First-principles data

According to r2SCAN+rVV10, a neutral N atom on Si's site in clean Si(001)-2×1, strained by +3.0% in its plane (2.51 nm² cell) (remark: a bare dimer is flat rather than buckled in some state; includes a rearrangement of the surface; its electronic state is in doubt; on this stretched face a flat dimer may be lower) has a mean length of the N atom's bonds to the host (in the third atomic layer (between the dimer rows)) of 1.85 Å.